Computed values

ordered Hf0.5Zr0.5Mn2 in F-43m, uniaxial [110] strain of +1%, laterally clamped; PET-OMat-S (machine-learned potential) (remark: without LO-TO splitting); highest-frequency Γ mode without LO–TO splitting: 306 1/cm